LaYPd₅Si₂ [P4/mmm], (113) face by r²SCAN -> E_surf 1.39 J/m²
CdZnTe2 [R3m], (01-18) surface by r2SCAN+rVV10 -> E_surf 0.38 J/m²
PbS [Pnma], (100) surface by r2SCAN+rVV10 -> E_surf 0.27 J/m²
NaLi₃TiTeSe₃ [P2₁2₁2₁], (100) face by r2SCAN+rVV10 -> E_surf 0.28 J/m²
Cs₂Sr₂Nb₃O₁₀ [I4/mmm], (001) face by r2SCAN+rVV10 -> E_surf 0.17 J/m²
Li₂Ba₂AsP [Pmmn], (111) face by r²SCAN -> E_surf 0.59 J/m²
skippenite (Bi₂TeSe₂) [R3̄m], (0001) face by r2SCAN+rVV10 -> E_surf 0.16 J/m²
Ru₄Zn₂Si₃ [I4/mmm], (001) face by r²SCAN -> E_surf 1.00 J/m²
Rh₅CuIn₆ [P3̄m1], (011̄4) face by r2SCAN+rVV10 -> E_surf 1.42 J/m²
RhIrSb [Pnma], (011) surface by r²SCAN -> E_surf 1.25 J/m²
LaPtHg6 [Cmmm], (010) surface by r²SCAN -> E_surf 0.32 J/m²
Ba4CuAsS3 [P63/mmc], (11-20) surface by r²SCAN -> E_surf 0.72 J/m²